Simulation summary

Within r²SCAN, B2 IrGa is found to have a density of 15.69 g/cc, a cohesion energy of 5.41 eV atom⁻¹ and a DOS at E_F of 0.256 per eV per atom.
Within r²SCAN, ZrPdB (Cmmm, No. 65) is found to have a formation enthalpy of -0.68 eV atom⁻¹.
Mn7Sn (Amm2, No. 38) was studied in r²SCAN, where its total magnetic moment per atom equals 0.53 μ_B/atom.
Within r²SCAN+DMFT at 600 K, Ru3O8 (P21/c) (double counting: following, bands: r2scan, kelvin: 600) is found to have a percentage of magnetic-ion-derived states at the poorer edge of the DMFT gap E_g, reported as 0 if E_g is zero or set by a wide band of 0.00 %.
Within r²SCAN, the (121) surface of Sr2ReO4 (I4/m) is found to have a surface energy γ of 0.71 J m⁻².
Within the RPA on two polymorphs, Ca2SnS4 (Cmmm, No. 65) is found to have a RPA correction to the energy relative to the starting structure of 0.0 meV per atom and an E_RPA − E_RPA(start) of 0.0 meV per atom.
Within r²SCAN, LuCr4Si2 (Pnnm, No. 58) is found to have a volume of 15.0 Å³ per atom.
Within r²SCAN, Fe3Al5 (P4/mmm, No. 123) is found to have a density of 5.03 g/cc, a decomposition energy ΔE_d (compound minus competing phases) of 33 meV per atom, a cohesion energy of 4.21 eV atom⁻¹ and a DOS at E_F of 0.31 per eV per atom.
Within r²SCAN+U+rVV10, CoSnF7 (R-3) is found to have a volume of 12.5 Å³ per atom.
Within r²SCAN+rVV10, LiAl(CO3)2·10H2O (P-1, No. 2) is found to have a formation enthalpy of -1.31 eV atom⁻¹.
Ca3TiOS4 (Pnnm, No. 58) was studied in r²SCAN, where its formation enthalpy equals -2.30 eV atom⁻¹.
Within r²SCAN+rVV10, Y3S5 (P2_1/c, No. 14) is found to have a formation enthalpy of -2.24 eV atom⁻¹.